First-principles data

DFT-PBE run on LaScAs2O8 (I-4m2) finished: electron effective mass = 0.56 m0
DFT-PBEsol run on Be2CdZnTe4 (Cm) finished: electron effective mass = 0.18 m0
DFT-PBE run on TaNbAs2O10 (Pmc21) finished: electron effective mass = 0.87 m0
WC run on SnGeSi2O8 (Pm) finished: electron effective mass = 0.33 m0